First-principles data

CsLiNpSe$_3$ in #63 by r²SCAN+rVV10 => band center ε_4p − E$_{VBM}$ of occupied Se states -1.67 eV
spinel CuIn$_5$S$_8$ by r²SCAN => band center ε_3p − E$_{VBM}$ of occupied S states -2.98 eV
K2InI3 in Immm by r²SCAN+rVV10 => band center ε_5p − E$_{VBM}$ of occupied I states -2.00 eV
La3CuSe6 in P21/m by r²SCAN+rVV10 => band center ε_4p − E$_{VBM}$ of occupied Se states -2.46 eV
K$_2$S$_6$Sb$_2$U in #12 by r²SCAN+rVV10 => band center ε_5s − E$_{VBM}$ of occupied Sb states -8.21 eV, antimony 5p occupation number per atom 2.2, sulfur 3p occupation number per atom 4.7, band center ε_3p − E$_{VBM}$ of occupied S states -2.93 eV
Cl$_6$Cs$_2$RbTi in #12 by r²SCAN+U+rVV10 => band center ε_3p − E$_{VBM}$ of occupied Cl states -2.89 eV
CePmCl5 in P21/m by r²SCAN+U => band center ε_3p − E$_{VBM}$ of occupied Cl states -5.07 eV
Br$_5$KSn$_2$ in #140 by r²SCAN+rVV10 => band center ε_4p − E$_{VBM}$ of occupied Br states -1.96 eV
KZnPuTe3 in Cmcm by r²SCAN+rVV10 => band center ε_5f − E$_{VBM}$ of occupied Pu states -0.86 eV, tellurium 5s occupation number per atom 1.7, band center ε_5s − E$_{VBM}$ of occupied Te states -10.91 eV, tellurium 5p occupation number per atom 4.7, band center ε_5p − E$_{VBM}$ of occupied Te states -2.31 eV
Br$_6$MnNpRb in #163 by r²SCAN+U => band center ε_5f − E$_{VBM}$ of occupied Np states -0.31 eV, bromine 4p occupation number per atom 5.5, band center ε_4p − E$_{VBM}$ of occupied Br states -2.37 eV
Cs$_2$I$_6$InTl$_3$ in #12 by r²SCAN+rVV10 => band center ε_5s − E$_{VBM}$ of occupied In states -2.73 eV, indium 5p occupation number per atom 0.9, iodine 5p occupation number per atom 5.4, band center ε_5p − E$_{VBM}$ of occupied I states -1.61 eV
Cl$_2$Cs$_2$NpS$_2$ in #139 by r²SCAN+rVV10 => band center ε_3p − E$_{VBM}$ of occupied S states -1.80 eV, chlorine 3p occupation number per atom 5.6, band center ε_3p − E$_{VBM}$ of occupied Cl states -3.28 eV
CsP$_2$S$_5$ScSe$_2$ in #5 by r²SCAN+rVV10 => band center ε_4p − E$_{VBM}$ of occupied Se states -1.64 eV, sulfur 3p occupation number per atom 4.6, band center ε_3p − E$_{VBM}$ of occupied S states -2.43 eV
ClGaHgS in #156 by r²SCAN+rVV10 => band center ε_3p − E$_{VBM}$ of occupied S states -4.52 eV, chlorine 3p occupation number per atom 5.4, band center ε_3p − E$_{VBM}$ of occupied Cl states -3.55 eV
K2Li2PaTe4 in C2/m by r²SCAN+rVV10 => band center ε_5s − E$_{VBM}$ of occupied Te states -10.68 eV, tellurium 5p occupation number per atom 4.8, band center ε_5p − E$_{VBM}$ of occupied Te states -2.25 eV
KNa2PuCl6 in R3 by r²SCAN+U => band center ε_3p − E$_{VBM}$ of occupied Cl states -2.59 eV
Rb2PuTe3 in C2/m by r²SCAN+rVV10 => band center ε_5s − E$_{VBM}$ of occupied Te states -9.57 eV, tellurium 5p occupation number per atom 4.6, band center ε_5p − E$_{VBM}$ of occupied Te states -1.12 eV
Bi$_2$CeRb$_3$Te$_6$ in #12 by r²SCAN+rVV10 => band center ε_6s − E$_{VBM}$ of occupied Bi states -11.03 eV, bismuth 6p occupation number per atom 2.5, tellurium 5s occupation number per atom 1.8, band center ε_5s − E$_{VBM}$ of occupied Te states -10.60 eV, tellurium 5p occupation number per atom 4.7, band center ε_5p − E$_{VBM}$ of occupied Te states -2.08 eV
As$_3$LaSr$_3$ in #198 by r²SCAN+rVV10 => band center ε_4p − E$_{VBM}$ of occupied As states -1.35 eV
AsKLi$_2$Se$_4$ in #121 by r²SCAN+rVV10 => band center ε_4p − E$_{VBM}$ of occupied Se states -1.70 eV
LaAsP in P21/c by r²SCAN => band center ε_4p − E$_{VBM}$ of occupied As states -3.08 eV, phosphorus 3p occupation number per atom 3.7, band center ε_3p − E$_{VBM}$ of occupied P states -2.42 eV
CeS2Cl2 in C2/m by r²SCAN+rVV10 => band center ε_3p − E$_{VBM}$ of occupied Cl states -2.95 eV
AgCl$_8$Li$_2$Pa in #2 by r²SCAN+rVV10 => band center ε_3p − E$_{VBM}$ of occupied Cl states -2.87 eV
Br$_8$Cs$_6$Pb in #148 by r²SCAN+rVV10 => band center ε_4p − E$_{VBM}$ of occupied Br states -0.92 eV
CuSe$_2$SrTeY in #63 by r²SCAN+rVV10 => band center ε_5p − E$_{VBM}$ of occupied Te states -2.81 eV, selenium 4p occupation number per atom 5.0, band center ε_4p − E$_{VBM}$ of occupied Se states -2.92 eV
Cu$_2$HgSSiTe$_3$ in #8 by r²SCAN+rVV10 => band center ε_5s − E$_{VBM}$ of occupied Te states -11.86 eV, tellurium 5p occupation number per atom 4.6, band center ε_5p − E$_{VBM}$ of occupied Te states -3.38 eV, sulfur 3p occupation number per atom 4.8, band center ε_3p − E$_{VBM}$ of occupied S states -4.48 eV
As$_9$Ba$_{11}$In in #45 by r²SCAN+rVV10 => band center ε_4s − E$_{VBM}$ of occupied As states -9.37 eV, arsenic 4p occupation number per atom 4.7, band center ε_4p − E$_{VBM}$ of occupied As states -1.36 eV
K2Bi8S13 in C2/m by r²SCAN+rVV10 => band center ε_3p − E$_{VBM}$ of occupied S states -2.01 eV
Rb2U3SnS8 in R3m by r²SCAN+rVV10 => band center ε_5s − E$_{VBM}$ of occupied Sn states -6.13 eV, tin 5p occupation number per atom 1.7, sulfur 3p occupation number per atom 4.6, band center ε_3p − E$_{VBM}$ of occupied S states -2.92 eV
BrCl$_5$HfRb$_2$ in #107 by r²SCAN+rVV10 => band center ε_3p − E$_{VBM}$ of occupied Cl states -1.74 eV
AlAs$_3$Ba$_3$ in #62 by r²SCAN+rVV10 => band center ε_4p − E$_{VBM}$ of occupied As states -1.30 eV
K2GaP2 in P21/c by r²SCAN+rVV10 => band center ε_3p − E$_{VBM}$ of occupied P states -2.29 eV